Calculated properties

gaseous Et2O, name: diethyl ether by r2SCAN-D4//ωB97X-D3(BJ) (remark: this method's mean absolute error is over its lab check's limit) → first vertical ionization energy 9.35 eV
gaseous SbFCl2, name: dichlorofluoroantimony by PBE0-D3(BJ)//ωB97X-D3(BJ) (remark: not checked against measurements) → first vertical ionization energy 10.88 eV, AIE 10.63 eV, vertical first electron affinity 0.42 eV, EA (adiabatic) 1.75 eV, vertical detachment energy of the anion 3.49 eV
gaseous CH2CHO, name: vinoxy radical by ωB97M-V//ωB97X-D3(BJ) (remark: not checked against measurements) → first vertical ionization energy 10.17 eV, IP_ad (cation rearranges during geometry optimization) 9.04 eV, vertical first electron affinity 1.61 eV, vertical detachment energy of the anion 1.90 eV
gaseous ZrF2(NH2), name: amidodifluorozirconium by PBE0-D3(BJ)//ωB97X-D3(BJ) (remark: not checked against measurements) → first vertical ionization energy 7.27 eV, AIE 7.07 eV, vertical first electron affinity 0.48 eV, EA (adiabatic) 0.51 eV, vertical detachment energy of the anion 0.54 eV